DFT results

Compound & Case & Method & Remark & Quadrupole coupling C_Q of ¹⁷O [MHz] \\
\hline
a-GaZnO (Ga:Zn = 1:5) & O atom (bonded to 3 Zn; 3.95 Å from the defect) at interstitial H (charge +1; as a hydroxyl; nearest metals Zn at 2.6 Å, Zn at 2.6 Å, Zn at 2.7 Å, Zn at 3.1 Å and Ga at 3.4 Å) & HSE06 on r²SCAN geometries & such values missed their lab check; a learned potential made the glass; includes a lasting rearrangement of the glass & 5.01 \\
amorphous In-Ga-Zn-O (In:Ga:Zn = 1:4:1) & O atom (bonded to 2 Ga and 1 Zn at 1.88 to 1.94 Å), pristine, quenched model 4 & r²SCAN with semicore states & such values missed their lab check; a learned potential made the glass; the sign means little, as η is near 1 & 3.30 \\
a-InZnO (In:Zn = 1:3) & O atom (bonded to 1 In and 3 Zn at 1.96 to 2.30 Å), pristine, quenched model 5 & r²SCAN with semicore states & such values missed their lab check; a learned potential made the glass & 2.46 \\
a-GaZnO (Ga:Zn = 1:1) & O atom (bonded to 2 Ga; to 2 Ga and 1 Zn without the defect; 1.58 Å from the defect) at interstitial H (charge -1; as a hydroxyl; nearest metals Zn at 2.2 Å, Ga at 2.5 Å, Zn at 2.5 Å, Zn at 2.7 Å and Ga at 3.0 Å) & LAK on r²SCAN geometries & such values missed their lab check; a learned potential made the glass; metals trap two of the electrons & -4.82 \\